Computed values

r2SCAN+rVV10 run on α-cristobalite SiO2(101) with 4.9 single silanols per nm², band of the O-H stretch of hydrogen-bonded OH bonded to Si (one mode per cell) at the reacting site after the step B-O-H* + HfCl4 → B-O-HfCl3* + HCl (earlier: BCl3 binds at O-H and loses Cl as HCl, then H2O replaces the grafted group's Cl with OH, releasing HCl (twice)), 1.6 nm² cell (remark: such values missed their lab check in r2SCAN+rVV10; the product may have lower forms; rough for a hydrogen-bonded group) finished: Morse estimate of the anharmonic vibrational wave number = 3116 cm^-1